DFT results

compound	symmetry	functional	result
Bi1 Cd1 Cl1 O2	P2₁/m	r²SCAN + spin-orbit coupling	valence spin splitting 0.00 meV; valence spin splitting coefficient α 0.00 eV Å; conduction spin splitting 0.00 meV; conduction spin splitting coefficient α 0.00 eV Å
wurtzite GeSi	P6₃mc	r²SCAN + spin-orbit coupling	valence spin splitting 0.00 meV; conduction spin splitting 0.00 meV; conduction spin splitting coefficient α 0.08 eV Å
Cl6 In1 Ta1	R3̄m	r²SCAN + spin-orbit coupling	valence spin splitting 0.00 meV; valence spin splitting coefficient α 0.00 eV Å; conduction spin splitting 0.00 meV; conduction spin splitting coefficient α 0.00 eV Å
K4SiSe4	P42/nmc	r²SCAN + spin-orbit coupling	valence spin splitting 0.00 meV; valence spin splitting coefficient α 0.00 eV Å; conduction spin splitting 0.00 meV; conduction spin splitting coefficient α 0.00 eV Å
I6 O18 Ti1 Tl2	R3̄	r²SCAN + spin-orbit coupling	valence spin splitting 0.00 meV; valence spin splitting coefficient α 0.00 eV Å; conduction spin splitting 0.00 meV; conduction spin splitting coefficient α 0.00 eV Å
NaLiHSiB3O8	P21/c	r²SCAN + spin-orbit coupling	valence spin splitting 0.00 meV; valence spin splitting coefficient α 0.00 eV Å; conduction spin splitting 0.00 meV; conduction spin splitting coefficient α 0.00 eV Å
Br6 Ca1 Na2 Pb1	R3	r²SCAN + spin-orbit coupling	valence spin splitting 68 meV; conduction spin splitting 46 meV; conduction spin splitting coefficient α 0.20 eV Å
Ge1 O4 W1	C2/c	r²SCAN + spin-orbit coupling	valence spin splitting 0.00 meV; valence spin splitting coefficient α 0.00 eV Å; conduction spin splitting 0.00 meV; conduction spin splitting coefficient α 0.00 eV Å
C5H5CuN6O	P21/c	r²SCAN + spin-orbit coupling	valence spin splitting 0.00 meV; valence spin splitting coefficient α 0.00 eV Å; conduction spin splitting 0.00 meV; conduction spin splitting coefficient α 0.00 eV Å
Nb1 Rb1 Se4 Sr1	P2₁/m	r²SCAN + spin-orbit coupling	valence spin splitting 0.00 meV; valence spin splitting coefficient α 0.00 eV Å; conduction spin splitting 0.00 meV; conduction spin splitting coefficient α 0.00 eV Å
Cs2RbOCl	Cmcm	r²SCAN + spin-orbit coupling	valence spin splitting 0.00 meV; valence spin splitting coefficient α 0.00 eV Å; conduction spin splitting 0.00 meV; conduction spin splitting coefficient α 0.00 eV Å
Cr1 N4 Y2	P2₁/m	r²SCAN + spin-orbit coupling	valence spin splitting 0.00 meV; valence spin splitting coefficient α 0.00 eV Å; conduction spin splitting 0.00 meV; conduction spin splitting coefficient α 0.00 eV Å
RbSeO3F	Pnma	r²SCAN + spin-orbit coupling	valence spin splitting 0.00 meV; valence spin splitting coefficient α 0.00 eV Å; conduction spin splitting 0.00 meV; conduction spin splitting coefficient α 0.00 eV Å
Cs3 F1 H1 I1	P2₁/m	r²SCAN + spin-orbit coupling	valence spin splitting 0.00 meV; valence spin splitting coefficient α 0.00 eV Å; conduction spin splitting 0.00 meV; conduction spin splitting coefficient α 0.00 eV Å
Cd1 Cl6 Cs2 Hg1	Fm3̄m	r²SCAN + spin-orbit coupling	valence spin splitting 0.00 meV; valence spin splitting coefficient α 0.00 eV Å; conduction spin splitting 0.00 meV; conduction spin splitting coefficient α 0.00 eV Å
C₁₀H₅BrF₆O₃S	P1̄	r²SCAN + spin-orbit coupling	valence spin splitting 0.00 meV; valence spin splitting coefficient α 0.00 eV Å; conduction spin splitting 0.00 meV; conduction spin splitting coefficient α 0.00 eV Å
O7 Si2 Sn2 Tl2	P3̄m1	r²SCAN + spin-orbit coupling	valence spin splitting 0.00 meV; valence spin splitting coefficient α 0.00 eV Å; conduction spin splitting 0.00 meV; conduction spin splitting coefficient α 0.00 eV Å
Au1 Cl1 F3 P1	Pnma	r²SCAN + spin-orbit coupling	valence spin splitting 0.00 meV; valence spin splitting coefficient α 0.00 eV Å; conduction spin splitting 0.00 meV; conduction spin splitting coefficient α 0.00 eV Å
Cs4BrCl3	Pm-3m	r²SCAN + spin-orbit coupling	valence spin splitting 0.00 meV; valence spin splitting coefficient α 0.00 eV Å; conduction spin splitting 0.00 meV; conduction spin splitting coefficient α 0.00 eV Å
K2TeCl6	P21/c	r²SCAN + spin-orbit coupling	valence spin splitting 0.00 meV; valence spin splitting coefficient α 0.00 eV Å; conduction spin splitting 0.00 meV; conduction spin splitting coefficient α 0.00 eV Å
C₁₁H₁₃N₅O₄	P2₁	r²SCAN + spin-orbit coupling	valence spin splitting 0.00 meV; conduction spin splitting 0.00 meV
C₃₀H₂₄Cl₂N₈O₂	P1̄	r²SCAN + spin-orbit coupling	valence spin splitting 0.00 meV; valence spin splitting coefficient α 0.00 eV Å; conduction spin splitting 0.00 meV; conduction spin splitting coefficient α 0.00 eV Å
Mo1 N1 Na5 O4	Cmcm	r²SCAN + spin-orbit coupling	valence spin splitting 0.00 meV; valence spin splitting coefficient α 0.00 eV Å; conduction spin splitting 0.00 meV; conduction spin splitting coefficient α 0.00 eV Å
Cd1 H6 K1 Rh1	P312	r²SCAN + spin-orbit coupling	valence spin splitting 93 meV; valence spin splitting coefficient α 0.45 eV Å; conduction spin splitting 20 meV